Relaxed structures from a DFT study of CH2CH2OH adsorbed on Mo(110) precovered with 8.9 Cl per nm²

They can include metastable forms and reference structures, such as a clean host or a free molecule. Learned potentials proposed many of the starting structures, and made any amorphous part.

A slab (C2Cl10H5Mo64O), relaxed in rev-vdW-DF2 with the first 32 atoms held:
82
Lattice="10.9074 0 0 -3.6358 10.2836 0 0 0 22.5" pbc="T T F"
Mo 0 0 6
Mo 2.727 0 6
Mo 5.454 0 6
Mo 8.181 0 6
Mo -0.909 2.571 6
Mo 1.818 2.571 6
Mo 4.545 2.571 6
Mo 7.272 2.571 6
Mo -1.818 5.142 6
Mo 0.909 5.142 6
Mo 3.636 5.142 6
Mo 6.363 5.142 6
Mo -2.727 7.713 6
Mo 0 7.713 6
Mo 2.727 7.713 6
Mo 5.454 7.713 6
Mo 0.909 1.285 8.226
Mo 3.636 1.285 8.226
Mo 6.363 1.285 8.226
Mo 9.089 1.285 8.226
Mo 0 3.856 8.226
Mo 2.727 3.856 8.226
Mo 5.454 3.856 8.226
Mo 8.181 3.856 8.226
Mo -0.909 6.427 8.226
Mo 1.818 6.427 8.226
Mo 4.545 6.427 8.226
Mo 7.272 6.427 8.226
Mo -1.818 8.998 8.226
Mo 0.909 8.998 8.226
Mo 3.636 8.998 8.226
Mo 6.363 8.998 8.226
Mo 5.451 0.009 10.343
Mo 9.089 5.135 10.34
Mo 7.277 2.569 10.432
Mo 9.991 2.559 10.443
Mo 0.006 7.713 10.414
Mo 2.713 7.713 10.432
Mo 2.723 0.013 10.491
Mo 8.191 0.002 10.466
Mo 10.893 0.007 10.536
Mo 1.825 2.568 10.523
Mo 4.536 2.582 10.474
Mo 0.913 5.144 10.452
Mo 3.616 5.154 10.524
Mo 6.353 5.156 10.533
Mo -2.728 7.719 10.47
Mo 5.454 7.709 10.513
Mo 6.194 1.194 12.509
Mo 8.303 4.008 12.536
Mo -1.089 6.295 12.506
Mo 0.986 9.17 12.52
Mo 0.031 3.84 12.595
Mo -1.828 8.918 12.632
Mo 3.644 8.991 12.594
Mo 0.922 1.331 12.672
Mo 8.998 1.375 12.737
Mo 2.784 3.826 12.748
Mo 5.479 3.857 12.688
Mo 1.706 6.501 12.717
Mo 4.471 6.462 12.664
Mo 6.439 8.973 12.729
Mo 3.536 1.302 12.78
Mo 7.144 6.484 12.803
Cl 7.215 2.616 14.329
Cl -0.026 7.732 14.274
Cl 5.082 0.238 14.624
O 2.252 1.135 14.637
Cl -0.454 2.193 14.636
Cl 1.307 4.83 14.565
Cl 8.698 5.492 14.6
Cl 5.653 5.554 14.645
Cl 3.161 7.396 14.615
Cl 5.001 9.904 14.555
C 3.651 3.083 14.837
Cl -2.931 8.903 14.926
H 4.687 2.757 14.997
H 1.939 0.293 15.074
H 3.595 4.087 15.279
C 2.715 2.167 15.593
H 1.823 2.679 15.979
H 3.21 1.619 16.41

A slab (C2Cl10H5Mo64O), relaxed in rev-vdW-DF2 with the first 32 atoms held:
82
Lattice="10.9074 0 0 -3.6358 10.2836 0 0 0 22.5" pbc="T T F"
Mo 0 0 6
Mo 2.727 0 6
Mo 5.454 0 6
Mo 8.181 0 6
Mo -0.909 2.571 6
Mo 1.818 2.571 6
Mo 4.545 2.571 6
Mo 7.272 2.571 6
Mo -1.818 5.142 6
Mo 0.909 5.142 6
Mo 3.636 5.142 6
Mo 6.363 5.142 6
Mo -2.727 7.713 6
Mo 0 7.713 6
Mo 2.727 7.713 6
Mo 5.454 7.713 6
Mo 0.909 1.285 8.226
Mo 3.636 1.285 8.226
Mo 6.363 1.285 8.226
Mo 9.089 1.285 8.226
Mo 0 3.856 8.226
Mo 2.727 3.856 8.226
Mo 5.454 3.856 8.226
Mo 8.181 3.856 8.226
Mo -0.909 6.427 8.226
Mo 1.818 6.427 8.226
Mo 4.545 6.427 8.226
Mo 7.272 6.427 8.226
Mo -1.818 8.998 8.226
Mo 0.909 8.998 8.226
Mo 3.636 8.998 8.226
Mo 6.363 8.998 8.226
Mo 1.826 2.548 10.419
Mo 4.555 2.565 10.395
Mo 3.639 5.14 10.444
Mo 6.37 5.138 10.441
Mo 5.46 7.706 10.433
Mo 8.176 7.716 10.414
Mo -3.62 10.273 10.428
Mo 2.719 0.007 10.457
Mo 5.428 0.019 10.495
Mo 8.163 0.012 10.473
Mo -0.908 2.577 10.461
Mo 7.258 2.584 10.5
Mo 0.887 5.176 10.487
Mo 9.069 5.157 10.494
Mo -0.021 7.729 10.528
Mo 2.704 7.719 10.46
Mo 9.175 1.225 12.507
Mo 0.058 3.819 12.516
Mo 3.667 8.935 12.515
Mo 3.631 1.461 12.582
Mo 5.386 3.822 12.585
Mo 2.708 3.932 12.603
Mo 4.486 6.477 12.64
Mo 7.224 6.543 12.572
Mo -2.04 9.019 12.587
Mo 1.854 6.321 12.688
Mo 0.886 9.033 12.729
Mo 6.345 1.328 12.817
Mo 0.888 1.353 12.782
Mo 8.172 3.887 12.765
Mo -0.981 6.43 12.809
Mo 6.259 9.045 12.785
Cl 6.671 4.926 14.444
Cl -0.637 10.109 14.374
Cl 8.11 1.994 14.554
Cl 4.878 2.34 14.64
Cl -1.024 4.6 14.584
Cl 0.663 7.297 14.586
Cl -2.424 7.486 14.568
Cl 2.61 9.703 14.578
H 2.897 3.952 14.706
C 2.473 4.998 14.681
O 4.339 6.571 14.779
Cl 0.624 1.784 15.092
H 1.51 4.867 15.192
H 4.752 7.369 15.222
Cl 5.836 9.13 15.16
C 3.356 5.855 15.571
H 2.752 6.603 16.107
H 3.909 5.248 16.31

A slab (C2Cl10H5Mo64O), relaxed in rev-vdW-DF2 with the first 32 atoms held:
82
Lattice="10.9074 0 0 -3.6358 10.2836 0 0 0 22.5" pbc="T T F"
Mo 0 0 6
Mo 2.727 0 6
Mo 5.454 0 6
Mo 8.181 0 6
Mo -0.909 2.571 6
Mo 1.818 2.571 6
Mo 4.545 2.571 6
Mo 7.272 2.571 6
Mo -1.818 5.142 6
Mo 0.909 5.142 6
Mo 3.636 5.142 6
Mo 6.363 5.142 6
Mo -2.727 7.713 6
Mo 0 7.713 6
Mo 2.727 7.713 6
Mo 5.454 7.713 6
Mo 0.909 1.285 8.226
Mo 3.636 1.285 8.226
Mo 6.363 1.285 8.226
Mo 9.089 1.285 8.226
Mo 0 3.856 8.226
Mo 2.727 3.856 8.226
Mo 5.454 3.856 8.226
Mo 8.181 3.856 8.226
Mo -0.909 6.427 8.226
Mo 1.818 6.427 8.226
Mo 4.545 6.427 8.226
Mo 7.272 6.427 8.226
Mo -1.818 8.998 8.226
Mo 0.909 8.998 8.226
Mo 3.636 8.998 8.226
Mo 6.363 8.998 8.226
Mo 5.455 0.003 10.333
Mo 9.081 5.136 10.339
Mo 7.268 2.57 10.433
Mo 0.903 5.144 10.432
Mo 0.002 7.713 10.406
Mo 2.709 7.713 10.441
Mo 2.735 0.015 10.487
Mo 8.186 0.008 10.463
Mo 10.897 0 10.538
Mo 1.835 2.552 10.544
Mo 4.54 2.582 10.517
Mo 9.99 2.559 10.453
Mo 3.627 5.145 10.536
Mo 6.357 5.156 10.511
Mo -2.719 7.72 10.462
Mo 5.458 7.708 10.51
Mo 6.187 1.173 12.514
Mo 8.262 4.001 12.524
Mo -1.06 6.288 12.499
Mo 0.944 9.209 12.505
Mo 0.017 3.84 12.605
Mo 4.5 6.476 12.647
Mo 3.642 8.991 12.593
Mo 0.907 1.304 12.684
Mo 8.969 1.355 12.721
Mo 5.514 3.82 12.745
Mo 2.691 3.91 12.663
Mo 1.691 6.482 12.703
Mo -1.86 8.909 12.666
Mo 6.46 8.982 12.717
Mo 7.165 6.471 12.769
Mo 3.501 1.288 12.911
Cl 7.193 2.621 14.343
Cl -0.009 7.714 14.261
Cl 5.062 0.21 14.643
Cl -0.498 2.239 14.629
Cl 1.334 4.803 14.626
Cl 8.726 5.476 14.594
Cl 3.154 7.404 14.569
Cl 4.99 9.911 14.577
O 2.031 0.952 14.685
Cl 3.932 3.129 14.703
Cl 5.705 5.683 14.66
C -2.715 9.031 14.794
H 7.119 9.098 15.031
H 2.083 1.771 15.232
H -2.417 8.044 15.177
C -1.976 10.086 15.574
H -1.029 9.712 15.989
H 1.061 0.264 16.376

A slab (C2Cl10H5Mo64O), relaxed in rev-vdW-DF2 with the first 32 atoms held:
82
Lattice="10.9074 0 0 -3.6358 10.2836 0 0 0 22.5" pbc="T T F"
Mo 0 0 6
Mo 2.727 0 6
Mo 5.454 0 6
Mo 8.181 0 6
Mo -0.909 2.571 6
Mo 1.818 2.571 6
Mo 4.545 2.571 6
Mo 7.272 2.571 6
Mo -1.818 5.142 6
Mo 0.909 5.142 6
Mo 3.636 5.142 6
Mo 6.363 5.142 6
Mo -2.727 7.713 6
Mo 0 7.713 6
Mo 2.727 7.713 6
Mo 5.454 7.713 6
Mo 0.909 1.285 8.226
Mo 3.636 1.285 8.226
Mo 6.363 1.285 8.226
Mo 9.089 1.285 8.226
Mo 0 3.856 8.226
Mo 2.727 3.856 8.226
Mo 5.454 3.856 8.226
Mo 8.181 3.856 8.226
Mo -0.909 6.427 8.226
Mo 1.818 6.427 8.226
Mo 4.545 6.427 8.226
Mo 7.272 6.427 8.226
Mo -1.818 8.998 8.226
Mo 0.909 8.998 8.226
Mo 3.636 8.998 8.226
Mo 6.363 8.998 8.226
Mo 2.722 0.006 10.406
Mo 1.823 2.559 10.423
Mo 4.554 2.564 10.433
Mo 3.635 5.134 10.445
Mo 6.368 5.137 10.395
Mo 5.467 7.708 10.436
Mo -3.627 10.268 10.428
Mo 5.433 0.016 10.493
Mo 8.174 0.003 10.467
Mo 7.254 2.58 10.503
Mo 9.984 2.584 10.469
Mo 0.897 5.171 10.481
Mo 9.066 5.158 10.491
Mo -0.019 7.727 10.53
Mo 2.699 7.727 10.472
Mo 8.175 7.722 10.456
Mo 9.172 1.219 12.509
Mo 0.045 3.828 12.519
Mo 3.681 8.936 12.519
Mo 3.504 1.31 12.565
Mo 2.725 3.921 12.613
Mo 5.477 3.977 12.575
Mo 7.138 6.377 12.577
Mo 4.476 6.482 12.648
Mo -1.906 9.208 12.582
Mo 1.863 6.309 12.697
Mo 6.319 1.301 12.766
Mo 0.837 1.382 12.796
Mo 8.168 3.877 12.819
Mo -0.987 6.42 12.753
Mo 6.305 9.013 12.775
Mo 0.888 9.057 12.784
Cl -2.484 7.546 14.389
Cl 8.085 1.977 14.546
Cl 4.81 2.395 14.458
Cl -0.573 10.087 14.549
Cl -1.016 4.612 14.598
Cl 6.715 4.895 14.606
Cl 0.64 7.285 14.57
Cl 2.611 9.712 14.58
H 2.875 3.976 14.731
C 2.47 5.025 14.692
O 4.349 6.583 14.778
Cl 0.623 1.774 15.103
H 1.503 4.908 15.201
H 4.771 7.383 15.214
Cl 5.823 9.134 15.164
C 3.358 5.884 15.576
H 2.758 6.644 16.101
H 3.905 5.283 16.324

A slab (C2Cl10H5Mo64O), relaxed in rev-vdW-DF2 with the first 32 atoms held:
82
Lattice="10.9074 0 0 -3.6358 10.2836 0 0 0 22.5" pbc="T T F"
Mo 0 0 6
Mo 2.727 0 6
Mo 5.454 0 6
Mo 8.181 0 6
Mo -0.909 2.571 6
Mo 1.818 2.571 6
Mo 4.545 2.571 6
Mo 7.272 2.571 6
Mo -1.818 5.142 6
Mo 0.909 5.142 6
Mo 3.636 5.142 6
Mo 6.363 5.142 6
Mo -2.727 7.713 6
Mo 0 7.713 6
Mo 2.727 7.713 6
Mo 5.454 7.713 6
Mo 0.909 1.285 8.226
Mo 3.636 1.285 8.226
Mo 6.363 1.285 8.226
Mo 9.089 1.285 8.226
Mo 0 3.856 8.226
Mo 2.727 3.856 8.226
Mo 5.454 3.856 8.226
Mo 8.181 3.856 8.226
Mo -0.909 6.427 8.226
Mo 1.818 6.427 8.226
Mo 4.545 6.427 8.226
Mo 7.272 6.427 8.226
Mo -1.818 8.998 8.226
Mo 0.909 8.998 8.226
Mo 3.636 8.998 8.226
Mo 6.363 8.998 8.226
Mo 2.72 0.008 10.428
Mo 1.823 2.556 10.42
Mo 4.555 2.563 10.421
Mo 3.637 5.137 10.442
Mo 6.369 5.137 10.413
Mo 5.464 7.708 10.433
Mo 8.175 7.72 10.446
Mo -3.625 10.27 10.426
Mo 5.431 0.016 10.493
Mo 8.169 0.007 10.47
Mo 7.256 2.582 10.502
Mo 9.989 2.582 10.467
Mo 0.893 5.174 10.483
Mo 9.068 5.158 10.491
Mo -0.02 7.728 10.53
Mo 2.7 7.725 10.469
Mo 9.173 1.222 12.503
Mo 0.048 3.827 12.514
Mo 3.675 8.935 12.514
Mo 3.549 1.372 12.569
Mo 2.722 3.925 12.606
Mo 5.445 3.924 12.58
Mo 7.162 6.432 12.575
Mo 4.483 6.478 12.643
Mo -1.961 9.147 12.582
Mo 1.86 6.312 12.692
Mo 6.32 1.314 12.79
Mo 0.861 1.37 12.788
Mo 8.162 3.888 12.805
Mo -0.992 6.426 12.774
Mo 6.293 9.022 12.777
Mo 0.882 9.059 12.764
Cl 8.092 1.984 14.542
Cl 4.84 2.37 14.544
Cl -2.458 7.521 14.465
Cl -0.592 10.091 14.5
Cl -1.021 4.61 14.589
Cl 6.702 4.902 14.57
Cl 0.647 7.29 14.567
Cl 2.608 9.711 14.573
H 2.885 3.968 14.716
C 2.472 5.016 14.684
O 4.347 6.578 14.775
Cl 0.623 1.785 15.094
H 1.507 4.893 15.194
H 4.768 7.374 15.216
Cl 5.827 9.136 15.16
C 3.359 5.873 15.571
H 2.758 6.629 16.1
H 3.907 5.27 16.315

A slab (C2Cl10H5Mo64O), relaxed in rev-vdW-DF2 with the first 32 atoms held:
82
Lattice="10.9074 0 0 -3.6358 10.2836 0 0 0 22.5" pbc="T T F"
Mo 0 0 6
Mo 2.727 0 6
Mo 5.454 0 6
Mo 8.181 0 6
Mo -0.909 2.571 6
Mo 1.818 2.571 6
Mo 4.545 2.571 6
Mo 7.272 2.571 6
Mo -1.818 5.142 6
Mo 0.909 5.142 6
Mo 3.636 5.142 6
Mo 6.363 5.142 6
Mo -2.727 7.713 6
Mo 0 7.713 6
Mo 2.727 7.713 6
Mo 5.454 7.713 6
Mo 0.909 1.285 8.226
Mo 3.636 1.285 8.226
Mo 6.363 1.285 8.226
Mo 9.089 1.285 8.226
Mo 0 3.856 8.226
Mo 2.727 3.856 8.226
Mo 5.454 3.856 8.226
Mo 8.181 3.856 8.226
Mo -0.909 6.427 8.226
Mo 1.818 6.427 8.226
Mo 4.545 6.427 8.226
Mo 7.272 6.427 8.226
Mo -1.818 8.998 8.226
Mo 0.909 8.998 8.226
Mo 3.636 8.998 8.226
Mo 6.363 8.998 8.226
Mo 4.573 2.56 10.431
Mo 7.295 2.605 10.368
Mo 6.354 5.17 10.444
Mo -0.019 7.679 10.425
Mo 8.163 7.725 10.436
Mo -0.881 10.278 10.428
Mo 1.812 10.274 10.427
Mo 8.174 0.017 10.452
Mo 10.901 0.015 10.472
Mo -0.897 2.564 10.518
Mo 1.84 2.55 10.517
Mo 0.915 5.098 10.472
Mo 3.629 5.142 10.516
Mo -1.808 5.155 10.476
Mo 2.707 7.713 10.48
Mo 5.414 7.728 10.496
Mo 6.508 1.478 12.486
Mo 0.996 1.206 12.621
Mo 2.832 3.782 12.609
Mo 8.151 3.857 12.612
Mo 5.513 3.987 12.636
Mo -0.979 6.377 12.635
Mo 7.167 6.505 12.632
Mo 0.808 8.715 12.605
Mo -1.907 9.001 12.612
Mo 3.537 9.015 12.619
Mo 3.746 1.134 12.69
Mo 9.16 1.3 12.724
Mo 1.745 6.314 12.714
Mo 4.455 6.548 12.73
Mo 6.267 9.096 12.679
Mo 0.03 3.859 12.825
Cl 5.561 0.026 14.254
Cl 4.198 2.88 14.541
Cl -2.242 7.504 14.515
O 3.676 7.798 14.537
Cl 2.294 0.288 14.614
Cl -0.194 2.003 14.585
Cl 7.658 2.189 14.599
Cl 1.677 4.59 14.605
Cl -1.446 4.739 14.591
Cl 5.822 5.622 14.628
C 1.212 7.479 14.684
H 0.591 8.394 14.822
H 4.483 8.181 15.04
H 0.578 6.723 15.162
Cl 6.047 9.226 15.161
C 2.518 7.589 15.451
H 2.736 6.66 15.998
H 2.551 8.437 16.153

A slab (Cl10Mo64), relaxed in rev-vdW-DF2 with the first 32 atoms held:
74
Lattice="10.9074 0 0 -3.6358 10.2836 0 0 0 22.5" pbc="T T F"
Mo 0 0 6
Mo 2.727 0 6
Mo 5.454 0 6
Mo 8.181 0 6
Mo -0.909 2.571 6
Mo 1.818 2.571 6
Mo 4.545 2.571 6
Mo 7.272 2.571 6
Mo -1.818 5.142 6
Mo 0.909 5.142 6
Mo 3.636 5.142 6
Mo 6.363 5.142 6
Mo -2.727 7.713 6
Mo 0 7.713 6
Mo 2.727 7.713 6
Mo 5.454 7.713 6
Mo 0.909 1.285 8.226
Mo 3.636 1.285 8.226
Mo 6.363 1.285 8.226
Mo 9.089 1.285 8.226
Mo 0 3.856 8.226
Mo 2.727 3.856 8.226
Mo 5.454 3.856 8.226
Mo 8.181 3.856 8.226
Mo -0.909 6.427 8.226
Mo 1.818 6.427 8.226
Mo 4.545 6.427 8.226
Mo 7.272 6.427 8.226
Mo -1.818 8.998 8.226
Mo 0.909 8.998 8.226
Mo 3.636 8.998 8.226
Mo 6.363 8.998 8.226
Mo 1.824 2.574 10.45
Mo 4.563 2.57 10.445
Mo 3.66 5.139 10.434
Mo 6.368 5.137 10.397
Mo 5.468 7.702 10.448
Mo -0.905 10.28 10.407
Mo 7.274 10.262 10.411
Mo 5.436 0.01 10.505
Mo 8.172 0.007 10.485
Mo 7.249 2.573 10.478
Mo 9.99 2.59 10.484
Mo 0.891 5.153 10.476
Mo 9.075 5.154 10.489
Mo -0.032 7.73 10.515
Mo 2.688 7.731 10.467
Mo 8.174 7.713 10.466
Mo 3.69 8.919 12.549
Mo 3.626 1.214 12.563
Mo 9.19 1.249 12.552
Mo 0.878 1.346 12.611
Mo 2.651 3.882 12.608
Mo 5.49 3.937 12.623
Mo 1.909 6.353 12.58
Mo 7.166 6.376 12.597
Mo 4.446 6.482 12.625
Mo -1.887 9.172 12.605
Mo 0.005 3.866 12.65
Mo 8.131 3.874 12.671
Mo 6.323 1.353 12.798
Mo -0.937 6.447 12.753
Mo 0.865 9.015 12.828
Mo 6.308 9.075 12.786
Cl -2.453 7.504 14.421
Cl 4.795 2.449 14.509
Cl 8.034 2.052 14.559
Cl 1.352 2.874 14.595
Cl -1.278 4.669 14.61
Cl 5.629 5.651 14.598
Cl 0.81 7.094 14.602
Cl 2.616 9.722 14.581
Cl -0.614 10.063 14.62
Cl 5.958 9.337 15.099
